Task: estimate the r²SCAN result for chalcopyrite BeSiAs2.
Answer: volume per atom 18.9 Å^3/atom

Q: What does r²SCAN give for Li2MgPt2Al3 (space group P-4m2)?
A: The calculated VBM–CBM gap is 0.00 eV.

Q: What does r2SCAN (on a learned potential's structures, which DFT didn't relax again where its forces were small, with any size correction from that potential's own relaxations) give for TlCuZrS3 (space group Cmcm) (ion: Cu, by: vacancy, directions: 1)?
A: The Cu vacancy migration barrier is 1.14 eV.

Task: estimate the r²SCAN result for Zr3Nb5Se (space group Cmcm).
Answer: formation enthalpy -0.26 eV per atom

Q: What does HSE give for SnIF (space group Pnma)?
A: The calculated VBM–CBM gap is 2.92 eV.

Q: What does r2SCAN+D4 give for ZnGeCl4 (space group P2_1/m)?
A: The volume per atom is 27.7 Å^3/atom.

Q: What does rev-vdW-DF2 give for LiBiTe2 (space group P-3m1)?
A: The volume per atom is 29.3 Å^3/atom.

Q: What does r²SCAN give for Sr3Ga2N4 (space group Pnnm)?
A: The total magnetic moment per atom is 0.00 μB/atom.